Simulation summary

Q: What does r2SCAN give for ScLiO2 [I4_1/amd]?
A: The cell volume per atom is 10.1 Å^3/atom.

Q: What does r2SCAN+rVV10 give for ULiCl6 [R-3] (remark: the magnetic order is undecided)?
A: The net magnetization is 0.12 μB/atom.

Task: estimate the LDA result for MgZnTh2N4 [Pmc21].
Answer: cell volume per atom 13.2 Å^3/atom

Task: estimate the r2SCAN+rVV10 result for HgNbS2 [P-6m2].
Answer: energy width ΔE of the transparent range above the lowest plasmon resonance 0.00 eV, photon-energy span of the hyperbolic band 0.00 eV, CIELAB chroma 15, CIE 1976 lightness (L*) 60, a* (CIE 1976 L*a*b*) 3 and b* component in CIE L*a*b* color space -15

Task: estimate the a learned potential, quasi-harmonic to first order, on a structure that the potential relaxed and DFT didn't result for Cu2CaS2 [P-3m1].
Answer: MLIP-predicted CLTE at room temperature, averaged over the three axes 19.3 ppm/°C, thermodynamic Grüneisen parameter at room temperature computed with a machine-learned interatomic potential 2.04, thermal pressure coefficient at room temperature from a machine-learning potential 4.55 MPa/K, αa(300 K) from a machine-learned interatomic potential 19.8 ppm/°C, linear thermal expansivity parallel to b at room temperature (machine-learned force field) 19.8 ppm/°C and thermal expansion coefficient along the c axis at room temperature from a machine-learned potential 18.2 ppm/°C

Task: estimate the r2SCAN with spin-orbit coupling result for Bi3IrRh2Zr3 [P3m1].
Answer: VBM spin splitting (r2SCAN) 0.000 meV, Rashba parameter at the VBM (r2SCAN) 0.01 eV Å, r2SCAN spin splitting at the conduction band minimum 1 meV, CBM Rashba splitting parameter calculated with r²SCAN 0.11 eV Å and r²SCAN single-axis weight of the spin polarisation at the bottom of the conduction band 50 %

Q: What does the Bethe-Salpeter equation (on r2SCAN's bands) give for InCsBr3 [Fm-3m] (gap: G0W0)?
A: The S1 exciton binding energy (BSE) is 0.258 eV, the energy difference ΔE between the lowest bright exciton and the lowest singlet state is 17 meV, the total oscillator strength per unit volume of the lowest-energy bright exciton is 4.77 per nm³, the lowest bright exciton oscillator strength for optimally polarised light is 4.8 per nm³ and the E(S1) − E(T1) is 69.5 meV.

Q: What does r2SCAN+rVV10 give for AlGaZnSe4 [I-4]?
A: The calculated Eg^dir is 2.56 eV.

Q: What does DD-RSH-CAM with spin-orbit coupling give for orthorhombic PbBr2?
A: The calculated smallest vertical gap relative to the band gap Eg, both from DD-RSH-CAM is 0.09 eV.

Task: estimate the r2SCAN+rVV10, averaged at 300 K result for RbSb [P2_12_12_1].
Answer: direction-averaged hole mass 1.01 m0

Task: estimate the HSE06 result for Ag3TeI [Pmm2].
Answer: calculated Eg^dir 1.05 eV

Task: estimate the r2SCAN+rVV10 result for BePt3NdB [P-6m2].
Answer: E_form -0.80 eV atom⁻¹

Task: estimate the r2SCAN+D4 result for GaScCl4 [P2/c].
Answer: D_calc 2.64 g/cm³ and E_hull (compound itself excluded from the hull) 80 meV atom⁻¹

Task: estimate the r2SCAN, of the electrons alone, at long wavelengths result for Tl2MgF4 [I4/mmm].
Answer: real part of the refractive index 1.822 and birefringence 0.050

Q: What does HSE06 give for Zr2Pd2InSb [I-42d]?
A: The calculated bandgap energy is 0.66 eV.

Task: estimate the r2SCAN result for CeGeO4 [I4_1/amd].
Answer: static εr 22.9